4H-SiC in P63mc, interstitial C next to interstitial C, 4H polytype, charge +1, spin 1/2, about Cs symmetry, nucleus: Si with 4 C at 1.86 to 1.89 Å, 2.8 Å from the atom with the most spin by hybrid DFT (HSE06) (remark: the isotropic part lacks core polarization) -> smallest-magnitude principal value of the ²⁹Si hyperfine tensor -29.6 MHz, ²⁹Si principal hyperfine coupling constant (intermediate in magnitude) -29.8 MHz, ²⁹Si principal hyperfine coupling constant of largest magnitude -43.7 MHz